Simulation summary

Os(0001) on a Ta2O5(110) substrate; r2SCAN+rVV10; spacing 2.16 Å
Ta(110) on a MoO2(−101) substrate; r2SCAN+rVV10; spacing 0.99 Å
RuAl(110) on HfSiO4(100) (zircon structure); r2SCAN+rVV10; spacing 1.83 Å
In(101) on a corundum-type Al2O3(0001) substrate; r2SCAN+rVV10; spacing 2.44 Å
TiAl(101) on a polar orthorhombic hafnia-type ZrO2(100) substrate; r2SCAN+rVV10; spacing 1.37 Å
NiAl(110) on a β-gallia-type Ga2O3(010) substrate; r2SCAN+rVV10; spacing 1.97 Å
Ru(0001) on a Ti-terminated Ti5Si3(0001) substrate; r2SCAN+rVV10; spacing 0.96 Å
Tl(0001) on HfO2(−111) (baddeleyite structure); r2SCAN+rVV10; spacing 2.25 Å